DFT results

## amorphous InGaZnO4 (cooled at 270 K/ps), In atom (bonded to 5 O; 3.89 Å from the defect) at interstitial H (charge -1; as H on metal; nearest metals Zn at 1.7 Å, In at 1.8 Å, Zn at 2.9 Å, Ga at 3.2 Å and In at 3.4 Å)
DFT-r2SCAN results
remark: such values missed their lab check, which had only other elements; a learned potential made the glass; usually not the lowest form at this charge; includes a lasting rearrangement of the glass
quadrupole coupling C_Q of ¹¹⁵In: 224 MHz
field-gradient asymmetry η: 0.10